| Crystal | Symmetry | Method | Remark | Formation enthalpy [eV/atom] |
|---|---|---|---|---|
| YAg4In | F-43m, cubic | HSE06 | doubtful: it includes the strain energy of another functional's geometry | -0.3 |
| Mg3Te2Se | Immm, orthorhombic | PBEsol+D3(BJ) | - | -1.0 |
| ordered Cd0.75Zn0.25O | P-43m, cubic | PBEsol | - | -1.1 |
| Mg2ZrO4 | C2/m, monoclinic | r2SCAN | - | -3.2 |
| B4PAsSb2 | R3m, rhombohedral | HSE06 | - | 0.1 |
| HgGeS | P3m1, trigonal | LDA | doubtful: it relaxed to a cell whose proportions differ from the given one's by over 8% | -0.3 |
| YZrAg2 | Amm2 | AM05 | doubtful: it includes the strain energy of another functional's geometry | -0.1 |
| Cu2ZnGeSe3Te | Cm, monoclinic | HSE06 | - | -0.4 |
| Ga2GeTe | I-42d, tetragonal | LAK | doubtful: it includes the strain energy of another functional's geometry | -0.3 |
| HgGe2Sn2Te5 | Imm2, orthorhombic | HSE06 | - | -0.1 |
| CdAlInGeSbAs3 | P1, triclinic | PET-OMat-S (machine-learned potential) | - | -0.2 |
| RbKAgNbO4 | I-4, tetragonal | r2SCAN+D3(BJ)-ATM | - | -2.0 |
| Al4PN3 | Pm-3m | PBEsol | - | -0.6 |
| ordered Al0.25In0.75Te | Pm-3m, cubic | r2SCAN | - | -0.3 |
| ordered AlAs0.75Sb0.25 | R3m, rhombohedral | LDA | - | -0.4 |
| ScNiAl | P-62m, hexagonal | rev-vdW-DF2 | - | -0.7 |
| MgRuAgSi | F-43m | r2SCAN | - | 0.0 |
| HfNbSe3Te | P3m1, trigonal | rVV10 | - | -0.8 |
| YCoAl2 | Cmcm, orthorhombic | LAK | doubtful: it includes the strain energy of another functional's geometry | -0.4 |
| stannite Cu2CdGeS4 | - | PET-MAD-S 1.6 (machine-learned potential) | - | -0.5 |
| CaTiPt2In | I-4m2 | r2SCAN+SOC | doubtful: it includes the strain energy of another functional's geometry | -0.8 |
| SrCo2Al3 | P6/mmm, hexagonal | r2SCAN+rVV10 | - | -0.2 |
| AuInSb | P4/nmm, tetragonal | PBEsol | - | -0.1 |
| Sr3AsP | Pmmn | SCAN+rVV10 | - | -1.2 |